Computed values

According to r²SCAN+D3(BJ), Ga3PSb2 in Imm2 (remark: doubtful: it includes the strain energy of another functional's geometry) has a heat of formation of -0.27 eV per atom.
According to DFT-LDA, Na2InSbI3Br3 in P1 has an atomic volume of 32.6 Å³ per atom.